First-principles data

| crystal | symmetry | system | functional | remark | result |
|---|---|---|---|---|---|
| Si2N2O | Cmc21, #36 | point defect Sb_i, in the energetically most favorable arrangement on its migration route | PBEsol | a rival form or path lies close; not checked against measurements | relaxation volume in charge state -1 with the Fermi level at the valence band maximum 20.2 Å3; ΔV_rel (q = -1, EF = EC) 9.8 Å3 |
| cubic diamond (C) | - | (O_C + Mg_C) complex, lowest-energy structure taken separately for each charge | DD-r²SCAN | - | relaxation volume in charge state -2 with the Fermi level at the valence band maximum 12.4 Å3; ΔV_rel (q = -2, EF = EC) 10.7 Å3; lower bound over defect orientations of the formation energy change per unit tensile biaxial strain in the (001) plane, charge -2, Fermi level at VBM -781 meV/%; max. slope of formation energy vs. (001) biaxial tensile strain across orientational variants of the defect, q = -2, EF = VBM -384 meV/%; lowest slope of formation energy vs. tensile strain among defect orientations, uniaxial stress along [110], charge -2, Fermi level at the valence band maximum -472 meV/%; upper limit over orientations of the formation energy vs. tensile strain slope, uniaxial stress along [110], charge -2, Fermi energy at the valence band edge -151 meV/% |
| rhombohedral AlLaO3 | - | (N_O + F_O) complex, lowest-energy structure taken separately for each charge | r2SCAN | rough, as the host's stress is far from linear; not checked against measurements | relaxation volume in charge state +1 with the Fermi level at the valence band maximum 3.4 Å3; ΔV_rel (q = +1, EF = EC) 2.4 Å3 |
| niobium silicide NbSi2 | P6222, #180 | O_i migration, at the highest-energy saddle point for 3D diffusion, O coordinated by 2 Si and 1 Nb | r2SCAN | rough, from a coarse k-mesh | relaxation volume 12.1 Å3 |
| cubic BN | - | (V_B + Ca_B) complex, in the energetically most favorable arrangement on its migration route | PBEsol | not checked against measurements | relaxation volume in charge state -4 with the Fermi level at the valence band maximum 19.4 Å3; ΔV_rel (q = -4, EF = EC) 17.6 Å3 |
| OsAl | Pm-3m | Cl at a vacancy of Os near Os on Al's site | r2SCAN | - | Ω_rel (supercell size: 216 sites) 9.1 Å3; nearest defect atom–Al distance 2.27 angstrom; Bader charge of the Cl defect atom -0.87 e |
| titanium silicide Ti5Si3 | P63/mcm, #193 | (V_Ti + O_i) complex, Ti vacancy on the 4d site | r2SCAN | only metastable, as the same atoms are lower as a pair | Ω_rel (supercell size: 192 sites) -1.1 Å3; nearest defect atom–Si distance 1.72 angstrom; distance from the O defect atom to the center of the vacant site 1.39 angstrom |
| W | Im-3m | Pt on W's site next to a vacancy of W, in the lowest form on its migration path | r2SCAN | the same calculation in PBEsol missed its lab check | relaxation volume -6.7 Å3 |
| Ti3SiC2 | P63/mmc, #194 | one O atom captured by the Si monovacancy, O coordinated by 3 Ti | r2SCAN | rough, from a coarse k-mesh | relaxation volume 2.0 Å3 |
| cuprite (Cu2O) | - | (Zn_Cu + Na_Cu) complex, lowest-energy structure taken separately for each charge | r2SCAN | not checked against measurements | relaxation volume in charge state +1 with the Fermi level at the valence band maximum 9.4 Å3; ΔV_rel (q = +1, EF = EC) 12.3 Å3; lower bound over defect orientations of the formation energy change per unit tensile biaxial strain in the (001) plane, charge +1, Fermi level at VBM -22 meV/%; max. slope of formation energy vs. (001) biaxial tensile strain across orientational variants of the defect, q = +1, EF = VBM -13 meV/%; lowest slope of formation energy vs. tensile strain among defect orientations, uniaxial stress along [110], charge +1, Fermi level at the valence band maximum -19 meV/%; upper limit over orientations of the formation energy vs. tensile strain slope, uniaxial stress along [110], charge +1, Fermi energy at the valence band edge 13 meV/% |
| cubic Sc2O3 | - | (Mg_Sc + F_O) complex, lowest-energy structure taken separately for each charge | r2SCAN | the pair may not be bound; not checked against measurements | relaxation volume in charge state -2 with the Fermi level at the valence band maximum 4.2 Å3; ΔV_rel (q = -2, EF = EC) 1.6 Å3; lower bound over defect orientations of the formation energy change per unit tensile biaxial strain in the (001) plane, charge -2, Fermi level at VBM -56 meV/%; max. slope of formation energy vs. (001) biaxial tensile strain across orientational variants of the defect, q = -2, EF = VBM -48 meV/%; lowest slope of formation energy vs. tensile strain among defect orientations, uniaxial stress along [110], charge -2, Fermi level at the valence band maximum -36 meV/%; upper limit over orientations of the formation energy vs. tensile strain slope, uniaxial stress along [110], charge -2, Fermi energy at the valence band edge -6 meV/% |
| Ta2C | P-3m1 | N migration by the interstitial mechanism, at the highest saddle for diffusion within the (001) plane, N next to 3 Ta | r2SCAN | rough, from a coarse k-mesh | relaxation volume 8.5 Å3 |
| monoclinic ZrO2 | - | (N_O + La_Zr) complex, lowest-energy structure taken separately for each charge | r2SCAN | not checked against measurements | relaxation volume in charge state +1 with the Fermi level at the valence band maximum 17.1 Å3; ΔV_rel (q = +1, EF = EC) 17.2 Å3 |
| monoclinic HfO2 | P21/c | Ca on Hf's site next to Nb on Hf's site, in its lowest form at each charge | HSE06 | not checked against measurements | relaxation volume in charge state -1 with the Fermi level at the valence band maximum 3.8 Å3; ΔV_rel (q = -1, EF = EC) 3.7 Å3; gradient of formation energy against tensile biaxial strain, (001) plane, charge -1, p-type limit (EF at VBM) -122 meV/%; linear coefficient of E_f(ε) for uniaxial stress in the [100] direction, ε > 0 in tension, charge state -1, εF at the VBM -71 meV/% |
| beta-Ga2O3 | C2/m | Al on Ga's site next to Mg on Ga's site, in its lowest form at each charge | DD-r²SCAN | not checked against measurements | relaxation volume in charge state -1 with the Fermi level at the valence band maximum -0.2 Å3; ΔV_rel (q = -1, EF = EC) -7.4 Å3; gradient of formation energy against tensile biaxial strain, (001) plane, charge -1, p-type limit (EF at VBM) -10 meV/%; linear coefficient of E_f(ε) for uniaxial stress in the [100] direction, ε > 0 in tension, charge state -1, εF at the VBM -3 meV/% |
| zinc-blende GaAs | F-43m, #216 | point defect Ga_As, lowest-energy structure taken separately for each charge | r2SCAN | - | relaxation volume in charge state -1 with the Fermi level at the valence band maximum 4.4 Å3; ΔV_rel (q = -1, EF = EC) -13.4 Å3; gradient of formation energy against tensile biaxial strain, (001) plane, charge -1, p-type limit (EF at VBM) -23 meV/%; lowest slope of formation energy vs. tensile strain among defect orientations, uniaxial stress along [110], charge -1, Fermi level at the valence band maximum -32 meV/%; upper limit over orientations of the formation energy vs. tensile strain slope, uniaxial stress along [110], charge -1, Fermi energy at the valence band edge 9 meV/% |
| hexagonal GaN | - | (Zn_Ga + B_Ga) complex, lowest-energy structure taken separately for each charge | HSE06 | not checked against measurements | defect relaxation volume for q = 0 -4.8 Å3; biaxial strain coefficient of the formation energy, (001) plane, tensile strain positive, charge state q = 0 39 meV/%; minimum ∂E_form/∂ε over orientations, uniaxial tension along [100] with lateral relaxation, charge state 0 -10 meV/%; rate of change of the formation energy with uniaxial-stress tensile strain along [100], q = 0, highest value over orientations 53 meV/% |
| α-quartz SiO2 | P3221 | As on Si's site next to Ga on Si's site, in its lowest form at each charge | HSEsol | the pair may not be bound; not checked against measurements | relaxation volume in charge state -2 with the Fermi level at the valence band maximum 24.7 Å3; ΔV_rel (q = -2, EF = EC) -8.6 Å3; gradient of formation energy against tensile biaxial strain, (001) plane, charge -2, p-type limit (EF at VBM) -58 meV/%; lowest slope of formation energy vs. tensile strain among defect orientations, uniaxial stress along [100], charge -2, Fermi level at the valence band maximum -42 meV/%; upper limit over orientations of the formation energy vs. tensile strain slope, uniaxial stress along [100], charge -2, Fermi energy at the valence band edge -5 meV/% |
| 4H-SiC | P63mc, #186 | (S_C + P_Si) complex, lowest-energy structure taken separately for each charge | DD-r²SCAN | the pair may not be bound; not checked against measurements | relaxation volume in charge state +3 with the Fermi level at the valence band maximum 7.7 Å3; ΔV_rel (q = +3, EF = EC) 9.2 Å3; gradient of formation energy against tensile biaxial strain, (001) plane, charge +3, p-type limit (EF at VBM) -317 meV/%; lowest slope of formation energy vs. tensile strain among defect orientations, uniaxial stress along [100], charge +3, Fermi level at the valence band maximum -131 meV/%; upper limit over orientations of the formation energy vs. tensile strain slope, uniaxial stress along [100], charge +3, Fermi energy at the valence band edge -117 meV/% |
| zinc-blende InP | F-43m | interstitial Be, in the lowest form on its migration path | r2SCAN | a rival form or path lies close; this method missed its lab check | relaxation volume in charge state +2 with the Fermi level at the valence band maximum 11.8 Å3; ΔV_rel (q = +2, EF = EC) 39.2 Å3 |
| alpha-quartz GeO2 | P3121 | interstitial Zn, in the lowest form on its migration path | PBEsol | a rival form or path lies close; not checked against measurements | relaxation volume in charge state +2 with the Fermi level at the valence band maximum 8.7 Å3; ΔV_rel (q = +2, EF = EC) 18.7 Å3 |
| Ta | Im-3m, #229 | bound vacancy–helium pair, He coordinated by 14 Ta | r2SCAN | rough, from a coarse k-mesh | relaxation volume -3.5 Å3 |
| titanium carbide TiC | Fm-3m, #225 | point defect He_i, ground-state site, kick-out geometry with He on the C site, He neighbors: 6 Ti and 4 C, matrix C shifted off-lattice | r2SCAN | rough, from a coarse k-mesh | relaxation volume 10.1 Å3 |
| Ni3Al | Pm-3m | N migration by the interstitial mechanism, at the highest saddle for diffusion in three dimensions, N next to 3 Ni and 1 Al | r2SCAN | run without spin, though r2SCAN would give the crystal moments; rough, from a coarse k-mesh | relaxation volume 11.2 Å3 |
| hafnium zirconium oxide HfZrO4 | Pc, #7 | (W_Hf + Al_Hf) complex, alloy with ordered site occupancies, energetically preferred defect structure taken separately for each charge | r2SCAN | not checked against measurements | defect relaxation volume for q = 0 -6.5 Å3 |
| CuAu-I ordered InGaAs2 | P-4m2 | Pd on Ga's site, an ordered alloy, in its lowest form at each charge | DD-r²SCAN | the spin is unsure; not checked against measurements | relaxation volume in charge state +1 with the Fermi level at the valence band maximum -1.6 Å3; ΔV_rel (q = +1, EF = EC) 14.3 Å3; gradient of formation energy against tensile biaxial strain, (001) plane, charge +1, p-type limit (EF at VBM) -91 meV/%; min ∂E_form/∂ε for uniaxial stress along tetragonal [100], tension positive, minimum taken over orientations, charge state q = +1, εF = VBM -111 meV/%; maximum strain derivative of the defect formation energy over orientations, uniaxial tension along [100] of the tetragonal cell, charge state +1, Fermi level at the VBM 22 meV/% |
| TiAl intermetallic | P4/mmm, #123 | one Ar atom captured by the Ti monovacancy, 4 Ti and 8 Al around the argon atom | r2SCAN | run without spin, though r2SCAN would give the crystal moments; rough, from a coarse k-mesh | relaxation volume 11.2 Å3 |
| magnesium oxide MgO | Fm-3m, #225 | vanadium substitutional on Mg, lowest-energy structure taken separately for each charge | DD-r²SCAN | not checked against measurements | relaxation volume in charge state +1 with the Fermi level at the valence band maximum 0.6 Å3; ΔV_rel (q = +1, EF = EC) 11.0 Å3 |
| zinc-blende GaP | F-43m | Sb on Ga's site, in its lowest form at each charge | r2SCAN | not checked against measurements | relaxation volume in charge state +2 with the Fermi level at the valence band maximum 14.3 Å3; ΔV_rel (q = +2, EF = EC) 8.2 Å3; gradient of formation energy against tensile biaxial strain, (001) plane, charge +2, p-type limit (EF at VBM) -90 meV/%; linear coefficient of E_f(ε) for uniaxial stress in the [110] direction, ε > 0 in tension, charge state +2, εF at the VBM -44 meV/% |
| c-Si | - | (O_i + Au_Si) complex, lowest-energy structure taken separately for each charge | r2SCAN | - | relaxation volume in charge state -1 with the Fermi level at the valence band maximum 13.1 Å3; ΔV_rel (q = -1, EF = EC) 15.9 Å3; lower bound over defect orientations of the formation energy change per unit tensile biaxial strain in the (001) plane, charge -1, Fermi level at VBM -137 meV/%; max. slope of formation energy vs. (001) biaxial tensile strain across orientational variants of the defect, q = -1, EF = VBM -27 meV/%; lowest slope of formation energy vs. tensile strain among defect orientations, uniaxial stress along [110], charge -1, Fermi level at the valence band maximum -130 meV/%; upper limit over orientations of the formation energy vs. tensile strain slope, uniaxial stress along [110], charge -1, Fermi energy at the valence band edge 27 meV/% |
| rock-salt ZrN | Fm-3m | Pd on Zr's site | PBEsol | not checked against measurements | relaxation volume 2.3 Å3; biaxial strain coefficient of the defect formation energy ((001) plane, tensile positive), lowest value over all orientations -86 meV/%; largest (most positive or least negative) strain derivative of the formation energy among defect orientations, (001) biaxial tension -52 meV/%; dE_f/dε for uniaxial stress ∥ [100] (ε > 0 in tension, min. over orientations) -36 meV/%; rate of change of the formation energy with uniaxial-stress tensile strain along [100], highest value over orientations -8 meV/% |
| zircon-type HfSiO4 | - | (Ti_Hf + Si_Hf) complex, lowest-energy structure taken separately for each charge | r2SCAN | not checked against measurements | defect relaxation volume for q = 0 -14.8 Å3; biaxial strain coefficient of the formation energy, (001) plane, tensile strain positive, charge state q = 0 477 meV/%; minimum ∂E_form/∂ε over orientations, uniaxial tension along [100] with lateral relaxation, charge state 0 200 meV/%; rate of change of the formation energy with uniaxial-stress tensile strain along [100], q = 0, highest value over orientations 253 meV/% |